Cr₃TlS₅ (space group C2/m) by r2SCAN => Tl rms displacement from equilibrium along a, ⟨u_a²⟩^(1/2), at 298 K 0.219 Å, root mean square displacement (RMSD) of Tl along the crystallographic b axis at 298 K 0.154 Å, rms displacement of Tl along c at 298 K 0.169 Å, Cr rms displacement from equilibrium along a, ⟨u_a²⟩^(1/2), at 298 K 0.082 Å, root mean square displacement (RMSD) of Cr along the crystallographic b axis at 298 K 0.072 Å, rms displacement of Cr along c at 298 K 0.079 Å